[GGA-PBEsol] Ta4Pb4SeS7 [Cm, no. 8]: electronic density of states near the Fermi level (within about 0.4 eV) = 0.340 states/eV per atom, formation energy referenced to the P63/mmc phases of TaPbSe2 and TaPbS2 = 1.763 meV atom⁻¹
[rev-vdW-DF2] NbMo2ReS8 [Pmm2, no. 25], As substitutional on S (As_S) (next to 1 Mo and 2 Re), 1 of 16 replaced: electronic density of states near the Fermi level (within about 0.4 eV) = 0.287 states/eV per atom
[r2SCAN meta-GGA] Y5SiSe5 [P-1, no. 2], neutral Se self-interstitial (Se_i), 33-atom supercell: electronic density of states near the Fermi level (within about 0.4 eV) = 0.254 states/eV per atom
[r2SCAN+D3(BJ)] 1T-PtSe2 [P-3m1, no. 164], Lu substitutional on Pt (Lu_Pt), 1 of 9 replaced: electronic density of states near the Fermi level (within about 0.4 eV) = 0.215 states/eV per atom
[HSE06 hybrid DFT] CaF2-type NiSi2, Ta substitutional on Ni (Ta_Ni), 1 of 8 replaced: electronic density of states near the Fermi level (within about 0.4 eV) = 0.269 states/eV per atom
[r2SCAN+SOC] YbPt3 [Pm-3m, no. 221], Fe substitutional on Pt (Fe_Pt), 1 of 24 replaced (remark: 4f moments left out): electronic density of states near the Fermi level (within about 0.4 eV) = 0.699 states/eV per atom, net magnetic moment of the simulation cell (spin only) = 4.536 μ_B, highest spin magnetic moment among all atomic sites = 3.349 μ_B, maximum absolute local orbital moment = 0.076 μ_B
[BEEF-vdW] Ti2FePt2CuAl2 [P-4m2], Ni substituting for Cu, 1 in 4: electronic density of states near the Fermi level (within about 0.4 eV) = 0.557 states/eV per atom, degree of spin polarisation around EF = 20.09 %, net magnetic moment of the simulation cell (spin only) = 5.948 μ_B, highest spin magnetic moment among all atomic sites = 1.626 μ_B
[vdW-DF3-opt2] ZrRh3Ge2 [P6_3/mmc, no. 194]: electronic density of states near the Fermi level (within about 0.4 eV) = 0.372 states/eV per atom
[r2SCAN meta-GGA] LaCe3Pt16In4 [P-43m]: electronic density of states near the Fermi level (within about 0.4 eV) = 1.148 states/eV per atom, formation energy referenced to the F-43m phases of CePt4In and LaPt4In = 2.237 meV atom⁻¹
[GGA-PBEsol] TiNi7 [P-6m2, no. 187]: electronic density of states near the Fermi level (within about 0.4 eV) = 1.387 states/eV per atom, degree of spin polarisation around EF = -23.38 %, highest spin magnetic moment among all atomic sites = 0.364 μ_B
[HSE06+D3(BJ)] ZrMo3S7Cl [P1, no. 1], far configuration: electronic density of states near the Fermi level (within about 0.4 eV) = 0.208 states/eV per atom
[sX-LDA] MgAgCuIn [F-43m, no. 216]: electronic density of states near the Fermi level (within about 0.4 eV) = 0.208 states/eV per atom
[r2SCAN meta-GGA] Ba3Hg10In [C2/m], Au substituting for Hg (10-fold site), 1 in 20: electronic density of states near the Fermi level (within about 0.4 eV) = 0.495 states/eV per atom
[HSE06 hybrid DFT] Ni3Pt5Si8Ge8 [I4/mmm]: electronic density of states near the Fermi level (within about 0.4 eV) = 0.283 states/eV per atom
[SOGGA11] TiV2Cr [P4/mmm, no. 123], neutral H interstitial (H_i), 32-atom supercell: electronic density of states near the Fermi level (within about 0.4 eV) = 1.383 states/eV per atom
[HSE06 hybrid DFT] CaMgY2 [P4mm, no. 99], neutral Y vacancy defect (v_Y) (next to 4 Mg and 8 Y), 32-atom supercell: electronic density of states near the Fermi level (within about 0.4 eV) = 1.085 states/eV per atom